Simulation summary

[transition-state theory on HSE06-D3(BJ)//r2SCAN+rVV10] (-111) facet of monoclinic HfO2 bearing 2.3 terminal and 2.3 bridging hydroxyl (OH) groups per square nanometer, reaction O-H* + Ru(EtCp)2 → O-Ru(EtCp)* + EtCpH (Ru(EtCp)2 = bis(ethylcyclopentadienyl)ruthenium), 1.31 nm² cell, gas at 10 Pa (remark: r2SCAN+rVV10 missed its lab check on sticking probabilities): Arrhenius activation energy E_a with the adsorbed state as initial state, T = 250 °C = 2.12 eV, log10 of the first-order rate constant for reaction of the adsorbed species, in s⁻¹, at 250 °C = -7.7, common logarithm of the rate coefficient for the reverse process (per second) at 250 °C = 9.3, log10 of the probability of reaction per gas-surface collision at 250 °C = -14.9
[transition-state theory on optB88-vdW//r2SCAN+rVV10] W(110) (clean surface), reaction MoO2(acac)2 → C10H13MoO6* + H* (by C-H scission; MoO2(acac)2 = bis(acetylacetonato)dioxomolybdenum) at a full inhibitor layer of acetic acid (bound by AcOH → C2H3O2* + ½ H2; 7.4 per nm²), 1.48 nm² cell, gas at 10 Pa (remark: not checked against measurements; from a constrained structure, not a true saddle; the inhibitors move aside, over an unknown barrier; with estimated vibrations): Arrhenius activation energy E_a with the adsorbed state as initial state, T = 250 °C = 3.86 eV, log10 of the first-order rate constant for reaction of the adsorbed species, in s⁻¹, at 250 °C = -28.4, log10 of the probability of reaction per gas-surface collision at 250 °C = -38.3
[transition-state theory on ωB97M-V//r2SCAN+rVV10] amorphous SiO2 with 4.1 OH per nm², reaction O-H* + Ru(EtCp)2 → O-Ru(EtCp)* + EtCpH (Ru(EtCp)2 = bis(ethylcyclopentadienyl)ruthenium) at a full inhibitor layer of (dimethylamino)dimethyl(3,3,3-trifluoropropyl)silane (bound by SiMe2(C2H4CF3)(NMe2) + H* → SiC5H10F3* + C2H7N; 2.1 per nm²), less one molecule per cell,, 1.45 nm² cell, gas at 10 Pa (remark: not checked against measurements; from a constrained structure, not a true saddle; one patch of a glass that a learned potential made; the slab has a lower form; with estimated vibrations): Arrhenius activation energy E_a with the adsorbed state as initial state, T = 250 °C = 2.86 eV, log10 of the first-order rate constant for reaction of the adsorbed species, in s⁻¹, at 250 °C = -16.5, common logarithm of the rate coefficient for the reverse process (per second) at 250 °C = 1.7, log10 of the probability of reaction per gas-surface collision at 250 °C = -23.5
[transition-state theory on rev-vdW-DF2//r2SCAN+rVV10] Cu(111) (clean surface), reaction Ru(tmm)(CO)3 → Ru(CO)3* + tmm* (Ru(tmm)(CO)3 = tricarbonyl(trimethylenemethane)ruthenium) at a full inhibitor layer of octylphosphonic acid (bound by OctPO3H2 → PC8H18O3* + ½ H2; 5.4 per nm²), less one molecule per cell,, 1.48 nm² cell, gas at 10 Pa (remark: not checked against measurements; a surface atom is drawn up, over an unknown barrier; from a constrained structure, not a true saddle; its electronic state is in doubt; the inhibitors move aside, over an unknown barrier; the reference layer relaxed to a lower form; with estimated vibrations): Arrhenius activation energy E_a with the adsorbed state as initial state, T = 250 °C = 3.53 eV, log10 of the first-order rate constant for reaction of the adsorbed species, in s⁻¹, at 250 °C = -20.8, log10 of the probability of reaction per gas-surface collision at 250 °C = -36.2